DFT results

DFT-r2SCAN gives Ba2ZnAl5 (Cmcm) a density of states at the Fermi energy of 0.44 per eV per atom.
DFT-r2SCAN predicts that Pd2Au3Bi2 (P-1) has an average net Bader charge per Pd atom of -0.21 e, an average net Bader charge per Au atom of -0.30 e and an average net Bader charge per Bi atom of 0.66 e.
DFT-HSE06 predicts that Ti2IBr2Cl (Pmn21) has a calculated lowest direct bandgap of 2.74 eV and a calculated E$_g$ (with SOC) of 2.54 eV.
DFT-r2SCAN gives wurtz-kesterite SnCoLi$_2$S$_4$ an abs(m$_{spin}$) on Co (SOC) of 2.36 μ_B.